Task: estimate the DFT-r2SCAN result for orthorhombic TiWSi₂ in Pmc2₁, orthorhombic (uniaxial [010] strain of -1.5%).
Answer: longest distance from W to its first shell of neighbours 2.599 Å and mean transverse strain 0.454 %

Task: estimate the DFT-PBE result for orthorhombic ordered W₀.₇₅Mo₀.₂₅N in Pmm2, orthorhombic (+0.8% isotropic strain within the (100) plane).
Answer: longest distance from W to its first shell of neighbours 2.227 Å and strain normal to the (100) plane -0.518 %

Task: estimate the PBE+D3(BJ) result for monoclinic ordered WSe₁.₂₅S₀.₇₅ in Cm, monoclinic (-3.6% isotropic strain within the (100) plane).
Answer: longest distance from W to its first shell of neighbours 2.522 Å and strain normal to the (100) plane 1.383 %

Task: estimate the DFT-PBEsol result for W6Mo in Fmmm (+1.5% uniaxial strain along [010]).
Answer: longest distance from W to its first shell of neighbours 2.750 Å and mean transverse strain -0.410 %

Q: What does DFT-PBE give for orthorhombic WTiO₅ in Pmn2₁, orthorhombic (+1% isotropic strain within the (001) plane)?
A: The longest distance from W to its first shell of neighbours is 2.227 Å and the strain normal to the (001) plane is -0.799 %.

Q: What does DFT-PBEsol give for orthorhombic W₃Nb₂ in Fmmm, orthorhombic?
A: The longest distance from W to its first shell of neighbours is 3.212 Å.

Task: estimate the DFT-PBEsol result for TiW6 in Fmmm.
Answer: longest distance from W to its first shell of neighbours 2.736 Å

Q: What does PBE+D3(BJ) give for orthorhombic MoW₂NbSe₈ in Pmm2, orthorhombic (uniaxial [001] strain of -3.6%)?
A: The longest distance from W to its first shell of neighbours is 2.544 Å and the mean transverse strain is 0.704 %.

Task: estimate the r²SCAN+D3(BJ) result for monoclinic ordered WSe₁.₅S₀.₅ in Cm, monoclinic (+0.8% isotropic strain within the (001) plane).
Answer: longest distance from W to its first shell of neighbours 2.539 Å and strain normal to the (001) plane -0.446 %

Q: What does DFT-PBE give for monoclinic ordered W₀.₅Mo₀.₅Si₂ in C2/m, monoclinic (+1.5% isotropic strain within the (001) plane)?
A: The longest distance from W to its first shell of neighbours is 2.672 Å and the strain normal to the (001) plane is -0.664 %.

Task: estimate the DFT-PBE result for SnWO5 in Pmc21 (-0.8% biaxial strain in the (100) plane).
Answer: longest distance from W to its first shell of neighbours 1.887 Å and strain normal to the (100) plane -0.005 %

Q: What does DFT-PBEsol give for MoW2S9 in Cmmm (at 3 GPa)?
A: The longest distance from W to its first shell of neighbours is 2.316 Å and the change in volume is -3.743 %.

Task: estimate the rev-vdW-DF2 result for WMo3Te8 in Imm2 (-3.6% biaxial strain in the (001) plane).
Answer: longest distance from W to its first shell of neighbours 2.737 Å and strain normal to the (001) plane 1.368 %

Q: What does DFT-PBE give for WCrB8 in C2/m (-1.5% biaxial strain in the (100) plane)?
A: The longest distance from W to its first shell of neighbours is 2.287 Å and the strain normal to the (100) plane is 0.686 %.

Task: estimate the PBE+D3(BJ) result for orthorhombic MoW₃Se₆Te₂ in Pmm2, orthorhombic.
Answer: longest distance from W to its first shell of neighbours 2.698 Å

Q: What does DFT (LDA) give for W3MoO12 in Cmmm?
A: The longest distance from W to its first shell of neighbours is 1.901 Å.

Task: estimate the DFT-PBE result for orthorhombic W₃TaO₈ in Pmmm, orthorhombic.
Answer: longest distance from W to its first shell of neighbours 2.066 Å

Q: What does DFT-PBE give for orthorhombic WV₂TiN₄ in Pmm2, orthorhombic (+1.6% isotropic strain within the (001) plane)?
A: The longest distance from W to its first shell of neighbours is 2.143 Å and the strain normal to the (001) plane is -0.770 %.

Q: What does DFT-r2SCAN give for orthorhombic TiWGe₂ in Pmm2, orthorhombic (uniaxial [001] strain of -1.5%)?
A: The longest distance from W to its first shell of neighbours is 3.144 Å and the mean transverse strain is 0.457 %.

Task: estimate the r²SCAN+D3(BJ) result for W2Nb2Se7Te in Pm (+1.5% biaxial strain in the (001) plane).
Answer: longest distance from W to its first shell of neighbours 2.738 Å and strain normal to the (001) plane -0.576 %

Q: What does DFT-PBEsol give for orthorhombic W₂Ta in Fmmm, orthorhombic?
A: The longest distance from W to its first shell of neighbours is 2.781 Å.

Task: estimate the PBE+D3(BJ) result for monoclinic ordered WSe₀.₂₅S₁.₇₅ in Cm, monoclinic (-0.8% isotropic strain within the (100) plane).
Answer: longest distance from W to its first shell of neighbours 2.527 Å and strain normal to the (100) plane 0.273 %

Q: What does DFT-PBE give for monoclinic WTiBi₂O₈ in C2, monoclinic (uniaxial [010] strain of -1.2%)?
A: The longest distance from W to its first shell of neighbours is 1.892 Å and the mean transverse strain is 0.212 %.

Task: estimate the PBE+D3(BJ) result for monoclinic MoW₂S₅Se in Cm, monoclinic (uniaxial [010] strain of -2%).
Answer: longest distance from W to its first shell of neighbours 2.519 Å and mean transverse strain 0.407 %